{"formula": "Zn diffusion along the Σ5 (210)[001] symmetric tilt grain boundary in bcc Mo", "xc": "DFT (PBEsol)", "remark": "the same calculation in r2SCAN missed its lab check", "Zn_Mo–V_Mo pair migration barrier along [001] [eV]": 2.41}